First-principles data

Crystal  System  Functional  Remark  Segregation energy from the film's middle (negative if favorable) [eV per La]
slab model of the monoclinic Hf₀.₅Zr₀.₅O₂ (001) surface (P21/c, free-standing, 6 cation layers)  Hf and Zr in alternate planes, 2×1 cell, bare, doped with 1 La for Hf and 1 interstitial H per 53 Å² cell, dopants in the second cation layer at the face with the lower vacuum level before doping  r2SCAN on r2SCAN+rVV10 geometries  the same calculation in r2SCAN+rVV10 missed its lab check; includes a move of the H to the surface  -0.193